When HfSiC₂ (#115) (-1% biaxial strain in the (001) plane) is calculated with rSCAN, the calculated VBM–CBM gap is 0.0 eV. When NiW₃ (#221) is calculated with TPSS, the calculated VBM–CBM gap is 0.0 eV. When potassium vanadium trifluoride (#221) (on the lattice of KMgF3) is calculated with hybrid DFT (HSE06), the calculated VBM–CBM gap is 3.1 eV. When Al₂InN₃ (#119) is calculated with PBE0@PBE, the calculated VBM–CBM gap is 3.6 eV. When boron nitride (#216) (at 16 GPa) is calculated with hybrid DFT (HSE06), the calculated VBM–CBM gap is 6.0 eV. Experimentally, BN (cubic, F-43m) at ambient pressure has a band gap of 6.4 eV. We ran GW (G0W0 from PBE) on AlBNP (#156) (+1.6% biaxial strain in the (0001) plane) and found that its calculated VBM–CBM gap is 2.3 eV. When VZrCSi (P4/mmm) (on the lattice of HfZrCSi) is calculated with LDA (VWN), the calculated VBM–CBM gap is 0.0 eV. When Ti2CuAg (P4/mmm) is calculated with DFT-PBE, the calculated VBM–CBM gap is 0.0 eV.